formula	space group	system	method	γ_surf [J m-2]
Bi3 In5	I4/mcm, #140	(112) facet	r2SCAN+rVV10	0.52
B1 W2	I4/mcm, #140	(001) facet	r²SCAN	3.19
F12 P4 Pd1	I-43m, #217	(111) facet	r2SCAN+rVV10	0.12
K2 O8 V3	P4bm, #100	(100) facet	r2SCAN+U	0.67